DFT results

- 2H delafossite copper indium oxide, (0001) biaxial strain, ε = -3.6%: r2SCAN+rVV10 lowest optical phonon at the zone centre (negative if imaginary) 37.34 cm⁻¹
- trigonal ordered HgSe₀.₅Te₀.₅ (P3m1), under uniaxial strain of +3% in the [112̄0] direction, other dimensions fixed: DFT-PBEsol lowest optical phonon at the zone centre (negative if imaginary) 19.44 cm⁻¹
- trigonal NbVC (P3m1): MACE-MPA-0 (machine-learned potential) lowest optical phonon at the zone centre (negative if imaginary) 166.4 cm⁻¹
- MgCoO2 (P3m1): DFT-PBEsol (remark: not the ground state) lowest optical phonon at the zone centre (negative if imaginary) 119.1 cm⁻¹
- cubic Co₂MoAl (Fm3̄m): PET-OMat-S (machine-learned potential) lowest optical phonon at the zone centre (negative if imaginary) 185.2 cm⁻¹
- cadmium(II) chloride, 2D slab, uniaxial ΔL/L_0 = +3% along the in-plane direction orthogonal to a shortest lattice vector: revTPSS lowest optical phonon at the zone centre (negative if imaginary) 120.2 cm⁻¹
- ruthenium metal, biaxially strained by -3.6% in the (112̄0) plane, cell otherwise fixed: DFT-r2SCAN lowest optical phonon at the zone centre (negative if imaginary) 224.2 cm⁻¹
- orthorhombic Sc₂InN₃ (Immm): SevenNet-0+D3(BJ) (machine-learned potential) lowest optical phonon at the zone centre (negative if imaginary) 154.9 cm⁻¹
- cubic lithium sulphide (Fm3̄m): DFT (LDA) lowest optical phonon at the zone centre (negative if imaginary) 355.7 cm⁻¹
- B2 MgAg, biaxially strained by +3% in the (001) plane, cell otherwise fixed: EAM (force field) lowest optical phonon at the zone centre (negative if imaginary) 203.7 cm⁻¹
- MgZnSi2O6 (R3): DFT (LDA) lowest optical phonon at the zone centre (negative if imaginary) 165.9 cm⁻¹, mean electronic relative permittivity 3.440, long-wavelength refractive index (mean over directions) 1.855, birefringence (extraordinary less ordinary index) 0.000
- trigonal Al₂Cu (P3̄m1): PET-OMat-S (machine-learned potential) lowest optical phonon at the zone centre (negative if imaginary) 105.4 cm⁻¹